Simulation summary

compound & space group & case & theory & remark & result \\
\hline
diamond (C) & - & substitutional mercury dopant, charge 0, spin 1, about C2v symmetry, nucleus: C with 3 C at 1.47 to 1.51 Å and 1 Hg at 1.91 Å, 3.14 Å from the atom with the most spin, mean of 2 alike & DD-PBE0 on HSE06 geometries & - & A_iso(¹³C) 4.78 MHz; ¹³C anisotropic hyperfine parameter b (A∥ = a + 2b) 7.85 MHz; net unpaired spin inside the atomic Voronoi polyhedron 0.133 electrons \\
4H-CSi & P63mc & complex formed by silicon-site beryllium and silicon-site boron, 4H polytype, charge 0, spin 1/2, on the hexagonal site of Si and the hexagonal site of Si, about C1 symmetry, nucleus: C with 4 Si at 1.89 to 1.93 Å, 3.06 Å from the atom with the most spin & PBEsol on HSE06 geometries & the cell is far too small for this state & A_iso(¹³C) 2.02 MHz; ¹³C anisotropic hyperfine parameter b (A∥ = a + 2b) 2.63 MHz; net unpaired spin inside the atomic Voronoi polyhedron 0.024 electrons \\
h-BN & P63/mmc & complex formed by boron-site carbon and boron-site carbon, at the measured lattice, charge +1, spin 1/2, about C2v symmetry, nucleus: C with 3 N at 1.39 Å, part of the defect and with the most spin, mean of 2 alike & DD-PBE0 on HSE06 geometries & - & A_iso(¹³C) 49.8 MHz; ¹³C anisotropic hyperfine parameter b (A∥ = a + 2b) 40.5 MHz; net unpaired spin inside the atomic Voronoi polyhedron 0.328 electrons \\
monoclinic HfO2 & - & complex formed by hafnium-site titanium and oxygen-site carbon, charge +1, spin 1/2, on the O site with 3 Hf at a mean 2.08 Å, about C1 symmetry, nucleus: C with 1 O at 1.39 Å, 1 Ti at 1.96 Å and 2 Hf at 2.36 to 2.68 Å, part of the defect and with the most spin & PBEsol on HSE06 geometries & this charge is never the stable one & A_iso(¹³C) 42.2 MHz; ¹³C anisotropic hyperfine parameter b (A∥ = a + 2b) 46.4 MHz; net unpaired spin inside the atomic Voronoi polyhedron 0.518 electrons \\
α-quartz SiO2 & P3221 & C on Si's site next to S on O's site, charge -1, spin 1/2, about C1 symmetry, nucleus: C with 3 O at 1.33 to 1.36 Å, part of the defect and with the most spin & HSE06 & a lower, rearranged state exists & A_iso(¹³C) 457 MHz; ¹³C anisotropic hyperfine parameter b (A∥ = a + 2b) 69.3 MHz; net unpaired spin inside the atomic Voronoi polyhedron 0.654 electrons; site-projected net spin of s character (PAW sphere) 0.070 electrons; p-orbital spin population in the atom's PAW sphere 0.338 electrons \\
β-Ga2O3 & C2/m & complex formed by gallium-site iron and oxygen-site carbon, charge +1, spin 2, on the Ga site with 6 O at a mean 2.00 Å and the O site with 3 Ga at a mean 1.87 Å, about Cs symmetry, nucleus: C with 1 O at 1.44 Å, 2 Ga at 1.99 Å and 1 Fe at 2.09 Å, part of the defect, 2.09 Å from the atom with the most spin & r²SCAN on HSE06 geometries & may be spin-contaminated; in a test radical the isotropic part was over 25% off the all-electron value & A_iso(¹³C) -19.1 MHz; ¹³C anisotropic hyperfine parameter b (A∥ = a + 2b) -8.32 MHz \\